At the PBE+U level, CrVOF5 in P1, No. 1 shows a total magnetic moment per atom of 0.17 Bohr magnetons per atom.